Simulation summary

r²SCAN predicts that hexagonal Ga3Lu5 in P6_3/mcm, No. 193 has a work of adhesion to sapphire(0001) by r2SCAN of 2.50 J/m² and a wetting ratio with sapphire(0001) by r2SCAN of 1.01.